{"compound": "Pn-3m SiC2N4(100) on P42/mnm SnO2(110), fit 2", "method": "r2SCAN+rVV10 with HSE06 band edges", "valence band lineup (SiC2N4 measured from SnO2) [eV]": 1.75, "conduction band lineup (SiC2N4 measured from SnO2) [eV]": 4.46}